First-principles data

The point defect Cl(Si) in Si (elemental silicon) (1 in every 32 substituted) was studied in B1WC, where its computed energy separation between the highest filled and lowest empty states equals 0.000 eV, its total magnetization of the cell equals 1 μ_B and its largest atomic spin magnetic moment equals 0.084 μ_B.